non-crystalline In–Ga–Zn oxide with [In]:[Ga]:[Zn] = 3:1:1, O atom (bonded to 3 In and 1 Zn; 3.93 Å from the defect) at interstitial H (charge +1; as a hydroxyl; nearest metals In at 2.6 Å, Ga at 2.7 Å, In at 2.7 Å, In at 2.8 Å and In at 2.8 Å) by r2SCAN (remark: not checked against measurements; a learned potential made the glass; without the cell's charged background, about 0.2 eV higher per unit of positive charge; with the core hole its sign may differ) -> initial-state O 1s binding energy relative to the average for oxygen in the defect-free film 0.08 eV, initial-state O 1s core-level binding energy shift relative to the same atom in the defect-free structure 0.00 eV
amorphous In-Zn oxide (In:Zn = 5:1), O atom (bonded to 2 In and 2 Zn; 3.04 Å from the defect) at an O vacancy (charge +2; the missing O was bonded to 2 In and 1 Zn; nearest metals Zn at 2.1 Å, In at 2.5 Å, In at 2.5 Å, Zn at 2.6 Å and In at 3.4 Å) by r2SCAN (remark: not checked against measurements; a learned potential made the glass; without the cell's charged background, about 0.2 eV higher per unit of positive charge; with the core hole its sign may differ) -> initial-state O 1s binding energy relative to the average for oxygen in the defect-free film -0.09 eV, initial-state O 1s core-level binding energy shift relative to the same atom in the defect-free structure 0.17 eV
non-crystalline In–Ga–Zn oxide with [In]:[Ga]:[Zn] = 2:3:1, O atom (bonded to 3 In and 1 Zn; 3.75 Å from the defect) at an O vacancy with one H 6.0 Å away (charge -1; as H on metal; the missing O was bonded to 1 In and 2 Ga; the metals nearest to the vacant site are In at 2.0 Å, Zn at 2.3 Å, Ga at 2.5 Å, Ga at 3.0 Å and In at 3.1 Å) by r2SCAN (remark: not checked against measurements; a learned potential made the glass; it may ionize in a larger cell; metals trap two of the electrons, and in HSE06 such forms are almost never as stable as charge +1; without the cell's charged background, about 0.2 eV higher per unit of positive charge; with the core hole its sign may differ) -> initial-state O 1s binding energy relative to the average for oxygen in the defect-free film -0.02 eV, initial-state O 1s core-level binding energy shift relative to the same atom in the defect-free structure 0.33 eV
non-crystalline Ga-Zn oxide of metal composition Ga:Zn = 1:2, O atom (bonded to 1 Ga and 2 Zn; 2.72 Å from the defect) at interstitial H (charge +1; as a hydroxyl; nearest metals Ga at 2.3 Å, Zn at 2.4 Å, Ga at 2.4 Å, Ga at 2.6 Å and Zn at 2.7 Å) by r2SCAN (remark: not checked against measurements; a learned potential made the glass; without the cell's charged background, about 0.2 eV higher per unit of positive charge; with the core hole its sign may differ) -> initial-state O 1s binding energy relative to the average for oxygen in the defect-free film -0.33 eV, initial-state O 1s core-level binding energy shift relative to the same atom in the defect-free structure 0.06 eV
non-crystalline In-Ga oxide of metal composition In:Ga = 3:1, O atom (bonded to 3 In and 1 Ga; 2.92 Å from the defect) at an O vacancy (charge 0; the missing O was bonded to 4 In; nearest metals In at 1.7 Å, In at 2.3 Å, In at 2.6 Å, In at 2.7 Å and Ga at 2.9 Å) by r2SCAN (remark: not checked against measurements; a learned potential made the glass; it may ionize in a larger cell; with the core hole its sign may differ) -> initial-state O 1s binding energy relative to the average for oxygen in the defect-free film 0.26 eV, initial-state O 1s core-level binding energy shift relative to the same atom in the defect-free structure 0.09 eV
non-crystalline Ga-Zn oxide of metal composition Ga:Zn = 1:1, O atom (bonded to 2 Ga and 2 Zn; 3.35 Å from the defect) at an O vacancy (charge 0; the missing O was bonded to 2 Ga and 1 Zn; nearest metals Ga at 1.4 Å, Zn at 1.8 Å, Ga at 2.0 Å, Zn at 3.1 Å and Zn at 3.2 Å) by r2SCAN (remark: not checked against measurements; a learned potential made the glass; with the core hole its sign may differ) -> initial-state O 1s binding energy relative to the average for oxygen in the defect-free film -0.38 eV, initial-state O 1s core-level binding energy shift relative to the same atom in the defect-free structure -0.18 eV
non-crystalline In-Zn oxide of metal composition In:Zn = 1:2, O atom (of a hydroxyl; neighbours Zn at 1.98 Å (which has 4 O), Zn at 2.07 Å (4 O), Zn at 2.08 Å (4 O); H at 1.003 Å; 1.0 Å from the defect) at interstitial H (charge -1; as a hydroxyl; nearest metals Zn at 2.2 Å, Zn at 2.4 Å, Zn at 2.5 Å, Zn at 2.5 Å and Zn at 2.6 Å) by r2SCAN (remark: not checked against measurements; a learned potential made the glass; it may ionize in a larger cell; metals trap two of the electrons, and in HSE06 such forms are almost never as stable as charge +1; includes a lasting rearrangement of the glass; without the cell's charged background, about 0.2 eV higher per unit of positive charge; with the core hole its sign may differ) -> initial-state O 1s binding energy relative to the average for oxygen in the defect-free film 0.97 eV, initial-state O 1s core-level binding energy shift relative to the same atom in the defect-free structure 0.85 eV
amorphous In-Zn oxide (In:Zn = 2:1), O atom (bonded to 2 In and 2 Zn; 3.31 Å from the defect) at an O vacancy (charge +2; the missing O was bonded to 2 In and 1 Zn; nearest metals In at 2.4 Å, Zn at 2.6 Å, In at 2.8 Å, In at 3.0 Å and In at 3.1 Å) by r2SCAN (remark: not checked against measurements; a learned potential made the glass; without the cell's charged background, about 0.2 eV higher per unit of positive charge; with the core hole its sign may differ) -> initial-state O 1s binding energy relative to the average for oxygen in the defect-free film 0.14 eV, initial-state O 1s core-level binding energy shift relative to the same atom in the defect-free structure -0.18 eV
amorphous In-Ga-Zn oxide (In:Ga:Zn = 1:2:1), O atom (bonded to 1 In, 1 Ga and 1 Zn; 2.76 Å from the defect) at an O vacancy with two H 2.2 and 4.7 Å away (charge +2; as one H on metal and a hydroxyl; the missing O was bonded to 2 In, 1 Ga and 1 Zn; the metals nearest to the vacant site are Zn at 2.0 Å, Ga at 2.1 Å, In at 2.5 Å, In at 2.9 Å and Ga at 3.2 Å) by r2SCAN (remark: not checked against measurements; a learned potential made the glass; without the cell's charged background, about 0.2 eV higher per unit of positive charge; with the core hole its sign may differ) -> initial-state O 1s binding energy relative to the average for oxygen in the defect-free film -0.56 eV, initial-state O 1s core-level binding energy shift relative to the same atom in the defect-free structure -0.17 eV
non-crystalline In–Ga–Zn oxide with [In]:[Ga]:[Zn] = 5:1:6, O atom (bonded to 1 In, 1 Ga and 2 Zn; 2.59 Å from the defect) at an O vacancy with one H 3.2 Å away (charge -1; as H on metal; the missing O was bonded to 1 In, 1 Ga and 1 Zn; the metals nearest to the vacant site are In at 1.7 Å, In at 2.0 Å, In at 2.3 Å, Zn at 2.3 Å and Zn at 3.7 Å) by r2SCAN (remark: not checked against measurements; a learned potential made the glass; the structure isn't a minimum in HSE06; metals trap two of the electrons, and in HSE06 such forms are almost never as stable as charge +1; without the cell's charged background, about 0.2 eV higher per unit of positive charge; with the core hole its sign may differ) -> initial-state O 1s binding energy relative to the average for oxygen in the defect-free film 0.32 eV, initial-state O 1s core-level binding energy shift relative to the same atom in the defect-free structure 0.08 eV
non-crystalline In–Ga–Zn oxide with [In]:[Ga]:[Zn] = 4:1:1, O atom (bonded to 2 In and 1 Ga; to 3 In and 1 Ga without the defect; 3.48 Å from the defect) at an O vacancy (charge 0; the missing O was bonded to 4 In; nearest metals In at 2.0 Å, In at 2.1 Å, In at 2.5 Å, In at 2.7 Å and Ga at 3.4 Å) by r2SCAN (remark: not checked against measurements; a learned potential made the glass; with the core hole its sign may differ) -> initial-state O 1s binding energy relative to the average for oxygen in the defect-free film 0.25 eV, initial-state O 1s core-level binding energy shift relative to the same atom in the defect-free structure -0.15 eV
amorphous Ga2O3, O atom (bonded to 3 Ga; 3.84 Å from the defect) at an O vacancy holding one H (charge +1; as H on metal; the missing O was bonded to 3 Ga; nearest metals Ga at 1.7 Å, Ga at 1.9 Å, Ga at 2.3 Å, Ga at 3.0 Å and Ga at 3.7 Å) by r2SCAN (remark: not checked against measurements; a learned potential made the glass; without the cell's charged background, about 0.2 eV higher per unit of positive charge; with the core hole its sign may differ) -> initial-state O 1s binding energy relative to the average for oxygen in the defect-free film 0.28 eV, initial-state O 1s core-level binding energy shift relative to the same atom in the defect-free structure 0.15 eV